FrPbBi (space group Imm2), (010) surface, 14.3 Å film
functional: HSE06
surface energy σ: 0.12 J/m²

V2RhPd2(101) (space group I4/mmm), 8.0 Å thin film
functional: GGA-PBEsol
surface energy σ: 2.66 J/m²

YScIn2N4(110) (space group P4mm), 4.7 Å thin film
functional: r²SCAN
surface energy σ: 0.98 J/m²

MgLa2SiO6(100) (space group I4/m), 8.0 Å thin film
functional: HSE06
surface energy σ: 1.13 J/m²

SrHOBr(11-20) (space group P63mc), 4.1 Å thin film
functional: HSE06
surface energy σ: 0.36 J/m²

Ca2Rh6B(111) (space group Fm-3m), 14.0 Å thin film
functional: r2SCAN+rVV10
surface energy σ: 1.89 J/m²

Rh5Cu(010) (space group C2/m), 7.5 Å thin film
functional: HISS
remark: doubtful: it includes the strain energy of another functional's geometry
surface energy σ: 2.44 J/m²

PbCdOCl2(010) (space group P21/c), 12.1 Å thin film
functional: HSE06
surface energy σ: 0.14 J/m²

YGaGe(11-20) (space group P3m1), 6.2 Å thin film
functional: HSE06
remark: doubtful: it includes the strain energy of another functional's geometry
surface energy σ: 0.99 J/m²

wurtzite-derived Mg2SbN3(110), 5.1 Å thin film
functional: r²SCAN
surface energy σ: 1.78 J/m²

Zr2Ir6B(111) (space group Fm-3m), 13.9 Å thin film
functional: GGA-PBEsol
surface energy σ: 2.69 J/m²

CaFeNiSi2 (space group I-4m2), (100) surface, 7.7 Å film
functional: r²SCAN
surface energy σ: 1.56 J/m²

La2Mn2O3Se2 (space group I4/mmm), (100) surface, 4.0 Å film
functional: SevenNet-l3i5 (machine-learned potential)
remark: not the ground state
surface energy σ: 0.56 J/m²

CrMo2CN2(11-20) (space group P-6m2), 8.5 Å thin film
functional: mBEEF
remark: doubtful: it includes the strain energy of another functional's geometry
surface energy σ: 2.42 J/m²

CaMnSb2 (space group P4/nmm), (100) surface, 8.6 Å film
functional: r²SCAN
remark: not the ground state; doubtful: it includes the strain energy of another functional's geometry
surface energy σ: 0.82 J/m²

Ba2In6Sn(10-10) (space group P-3m1), 11.7 Å thin film
functional: HSE06
remark: doubtful: it includes the strain energy of another functional's geometry
surface energy σ: 0.43 J/m²